{"formula": "CuCdRhF6", "sg": "No. 102", "xc": "DFT (r2SCAN)", "calculated band gap [eV]": 0.63}